The reaction F(g) → F(surface) on Mo(110) with 3.6 F atoms per nm² coadsorbed with a pre-existing (2×1) half monolayer of O in three-fold hollow sites (lateral cell area of 1.12 nm²) was studied in r2SCAN+rVV10 (remark: this method missed its lab check), where its mean reaction energy (from zero up to this coverage) equals -4.96 eV.
Within rev-vdW-DF2//r2SCAN+rVV10, the reaction NH2(surface) + 1/2 Br2(g) → Br(surface) + 1/2 N2(g) + H2(g) on (0001) surface of β-Si₃N₄ bearing 6.0 NH₂ and 6.0 NH per nm², after 6.0 NH₂ per nm² were replaced by Br (lateral cell area of 1.50 nm²) (remark: not checked against measurements) is found to have a mean reaction energy (from zero up to this coverage) of 0.12 eV.
The reaction HI(g) → I(surface) + 1/2 H2(g) on I-covered Al(110) at a coverage of 2.2 I atoms/nm², starting from the clean surface (lateral cell area of 0.90 nm²) was studied in r2SCAN+rVV10 (remark: this method missed its lab check), where its mean reaction energy (from zero up to this coverage) equals -1.72 eV.
The reaction HF(g) → HF(surface, split or whole) on pristine AlN(101̄0) after adsorption of 2.2 HF/nm² (lateral cell area of 0.93 nm²) was studied in RPA@PBEsol//r2SCAN+rVV10 (remark: not checked against measurements), where its mean reaction energy (from zero up to this coverage) equals -3.73 eV.
The reaction HF(g) → HF(surface, split or whole) on initially bare amorphous InGaZnO4, after adsorbing 12.0 HF per nm² (1.16 nm² cell) was studied in HSE06//r2SCAN+rVV10 (remark: not checked against measurements; a rebuilt layer, which a real surface needn't reach; one patch of a glass that a learned potential made), where its mean reaction energy (from zero up to this coverage) equals -1.19 eV and its mean reaction energy (from 7.7 per nm² up to this coverage) equals -0.87 eV.
Within rev-vdW-DF2//r2SCAN+rVV10, the reaction HF(g) → F(surface) + 1/2 H2(g) on initially bare Cu(111), after adsorbing 6.1 F per nm² (0.66 nm² cell) (remark: r2SCAN+rVV10 missed its lab check) is found to have a mean reaction energy (from zero up to this coverage) of -0.09 eV.
Within HSE06//r2SCAN+rVV10, the reaction O(surface) + 2 HBr(g) → 2 Br(surface) + H2O(g) on amorphous HfO₂ with 0.8 oxygen atoms per nm² of its clean surface exchanged for bromine at 2 Br per O (lateral cell area of 1.20 nm²) (remark: not checked against measurements; one patch of a glass that a learned potential made) is found to have a mean reaction energy (from zero up to this coverage) of -2.54 eV.
Within r2SCAN+rVV10, the reaction HCl(g) → Cl(surface) + 1/2 H2(g) on InP(110) slab, initially bare, with Cl surface coverage of 5.4 atoms per square nanometre (lateral cell area of 1.47 nm²) (remark: this method missed its lab check on metals; a rebuilt layer, which a real surface needn't reach) is found to have a mean reaction energy (from zero up to this coverage) of -1.02 eV.
The reaction N(g) → N(surface) on N-covered Ru(0001) at a coverage of 1.3 N atoms/nm², starting from the clean surface (lateral cell area of 0.76 nm²) was studied in RPBE//r2SCAN+rVV10 (remark: r2SCAN+rVV10 missed its lab check), where its mean reaction energy (from zero up to this coverage) equals -5.84 eV.
The reaction H(g) → H(surface) on originally adsorbate-free NiSi(010) (space group setting Pnma, shortest cell edge b) after an uptake of 3.5 H atoms/nm² (lateral cell area of 1.13 nm²) was studied in r2SCAN+rVV10 (remark: not checked against measurements; the starting surface has a lower form), where its mean reaction energy (from zero up to this coverage) equals -2.97 eV.
Within HSE06//r2SCAN+rVV10, the reaction HCl(g) → HCl(surface, split or whole) on Si(100)-(2×1), with one H on each dimer atom, after adsorbing 2.5 HCl per nm² (1.18 nm² cell) (remark: r2SCAN+rVV10 missed its lab check on metals; a rebuilt layer, which a real surface needn't reach) is found to have a mean reaction energy (from zero up to this coverage) of -0.75 eV and a mean reaction energy (from 1.7 per nm² up to this coverage) of -0.70 eV.
Within rev-vdW-DF2//r2SCAN+rVV10, the reaction OH(surface) + HCl(g) → Cl(surface) + H2O(g) on hydroxylated α-Al₂O₃(0001) with 15.3 bridge-bonded OH per nm², in which 0.7 OH per nm² have been substituted by Cl (lateral cell area of 1.37 nm²) (remark: not checked against measurements) is found to have a mean reaction energy (from zero up to this coverage) of 0.32 eV.
Within r2SCAN+rVV10, the reaction HF(g) → HF(surface, split or whole) on hydroxylated anatase TiO₂ (001) (4.7 terminal OH nm⁻²) loaded with 0.8 HF nm⁻² (lateral cell area of 1.28 nm²) (remark: not checked against measurements; a rebuilt layer, which a real surface needn't reach) is found to have a mean reaction energy (from zero up to this coverage) of -1.30 eV.
Within RPBE//r2SCAN+rVV10, the reaction F(g) → F(surface) on TiN(111), with a full layer of O in the places of the next N, after adsorbing 12.9 F per nm² (lateral cell area of 0.93 nm²) (remark: not checked against measurements; a rebuilt layer, which a real surface needn't reach) is found to have a mean reaction energy (from zero up to this coverage) of -4.23 eV.
Within r2SCAN+rVV10, the reaction 1/2 Cl2(g) → Cl(surface) on Cl-covered Ir(111) at a coverage of 15.7 Cl atoms/nm², starting from the clean surface (lateral cell area of 0.76 nm²) (remark: this method missed its lab check; a rebuilt layer, which a real surface needn't reach) is found to have a mean reaction energy (from zero up to this coverage) of -1.25 eV and a mean reaction energy (from 11.8 per nm² up to this coverage) of -0.50 eV.
The reaction H(g) → H(surface) on initially bare wurtzite ZnO(10-10), after adsorbing 11.9 H per nm² (1.34 nm² cell) was studied in RPBE//r2SCAN+rVV10 (remark: not checked against measurements), where its mean reaction energy (from zero up to this coverage) equals -2.46 eV.
Within rev-vdW-DF2//r2SCAN+rVV10, the reaction HF(g) → HF(surface, split or whole) on rearranged OH-bearing amorphous SiO₂ surface at an adsorbed HF coverage of 5.5 nm⁻² (lateral cell area of 1.45 nm²) (remark: not checked against measurements; a rebuilt layer, which a real surface needn't reach; one patch of a glass that a learned potential made) is found to have a mean reaction energy (from zero up to this coverage) of -0.82 eV and a mean reaction energy (from 4.1 per nm² up to this coverage) of -0.61 eV.